Pd5In6 (Immm) by r2SCAN → per-atom electron population of the occupied Pd(4d) states 9.4, occupied Pd 4d band centre relative to E_F -3.39 eV, per-atom electron population of the occupied In(5s) states 1.0, occupied In 5s band centre relative to E_F -6.51 eV, per-atom electron population of the occupied In(5p) states 2.0, occupied In 5p band centre relative to E_F -3.73 eV
CoF2 (Pbcn) by r²SCAN+U → per-atom electron population of the occupied Co(3d) states 7.1, mean energy of the filled cobalt 3d states measured from the valence band edge -2.24 eV, per-atom electron population of the occupied F(2p) states 5.7, mean energy of the filled fluorine 2p states measured from the valence band edge -4.27 eV